Simulation summary

With DFT-r2SCAN, we obtain for germanium telluride in R3m (polar rhombohedral structure, in compression along [10-10], other stresses relaxed) a lowest phonon frequency at 6% compressive strain (small-supercell wavevectors, translational modes excluded, negative if imaginary) of 0.99 THz and a lowest phonon frequency at 8% compressive strain (small-supercell wavevectors, translational modes excluded, negative if imaginary) of 0.53 THz.

Calculations on tungsten diselenide in P63/mmc (2H polytype, in shear on (0001) along [1-100], other stresses relaxed) with r2SCAN+rVV10 yield a minimum phonon frequency over q-points commensurate with a small supercell at a shear strain of 5.2% (excluding acoustic modes at Γ, imaginary given as negative) of 0.46 THz.

With DFT-r2SCAN, we obtain for HfB2 in P6/mmm (AlB2-type structure, in tension along [2-1-10], other stresses relaxed) (remark: past the first instability in r2SCAN) a minimum phonon frequency over q-points commensurate with a small supercell at a tensile strain of 12.5% (excluding acoustic modes at Γ, imaginary given as negative) of 3.01 THz and a minimum phonon frequency over q-points commensurate with a small supercell at a tensile strain of 20% (excluding acoustic modes at Γ, imaginary given as negative) of -10.12 THz.

Calculations on tantalum trialuminide in I4/mmm (D022 structure, under a constant hydrostatic tension of 2 GPa, in tension along [100], other stresses relaxed, stress and strain counted from the hydrostatic state) with DFT-r2SCAN (remark: past the first instability in r2SCAN) yield a minimum phonon frequency over q-points commensurate with a small supercell at a tensile strain of 13.8% (excluding acoustic modes at Γ, imaginary given as negative) of -0.68 THz.

With DFT-r2SCAN, we obtain for titanium disilicide in P6222 (C40 structure, in tension along [0001], other stresses relaxed) a minimum phonon frequency over q-points commensurate with a small supercell at a tensile strain of 10% (excluding acoustic modes at Γ, imaginary given as negative) of 2.46 THz.

With DFT-r2SCAN, we obtain for CoSi2 in Fm-3m (fluorite-type structure, in shear on (111) along [1-10], other stresses relaxed) a minimum phonon frequency over q-points commensurate with a small supercell at a shear strain of 7% (excluding acoustic modes at Γ, imaginary given as negative) of 2.64 THz and a minimum phonon frequency over q-points commensurate with a small supercell at a shear strain of 10.5% (excluding acoustic modes at Γ, imaginary given as negative) of 0.89 THz.

Calculations on ruthenium monosilicide in Pm-3m (in compression along [110], other stresses relaxed) with DFT-r2SCAN (remark: run without spin, though a magnetic state lies lower at the highest stress; past the first instability in r2SCAN) yield a lowest phonon frequency at 10% compressive strain (small-supercell wavevectors, translational modes excluded, negative if imaginary) of -3.25 THz and a lowest phonon frequency at 12% compressive strain (small-supercell wavevectors, translational modes excluded, negative if imaginary) of -4.46 THz.

With DFT-r2SCAN, we obtain for PtAl2 in Fm-3m (fluorite-type structure, under a constant hydrostatic pressure of 8 GPa, in shear on (001) along [110], other stresses relaxed, stress and strain counted from the hydrostatic state) a minimum phonon frequency over q-points commensurate with a small supercell at a shear strain of 7% (excluding acoustic modes at Γ, imaginary given as negative) of 1.09 THz.

With DFT-r2SCAN, we obtain for ZnO in P63mc (wurtzite structure, in uniaxial strain normal to (11-20), lateral lattice held) (remark: past the first instability in r2SCAN) a minimum phonon frequency over q-points commensurate with a small supercell at a tensile strain of 21% (excluding acoustic modes at Γ, imaginary given as negative) of -0.85 THz.

Calculations on NaCl in Fm-3m (in tension along [110], other stresses relaxed) with DFT-r2SCAN yield a minimum phonon frequency over q-points commensurate with a small supercell at a tensile strain of 18.1% (excluding acoustic modes at Γ, imaginary given as negative) of 1.76 THz and a minimum phonon frequency over q-points commensurate with a small supercell at a tensile strain of 20% (excluding acoustic modes at Γ, imaginary given as negative) of 1.02 THz.